| formula | case | functional | remark | E_sol vs. isolated Ir atom [eV] |
|---|---|---|---|---|
| one extra Ir atom in carbon-doped silicon oxide (SiCOH) with a 1:3 methyl-to-Si ratio | defect charge -1, EF at mid-gap, mean over cells (lowest-energy site in each) | HSE06 on r²SCAN geometries | not checked against measurements; the glass is a bond-switching model | -1.56 |